Simulation summary

triclinic Br<sub>5</sub>ClLiRbSn [P1] | PBEsol | energy of mixing from RbLiSnCl6 and RbLiSnBr6 in the P312 structure: -0.251 meV/atom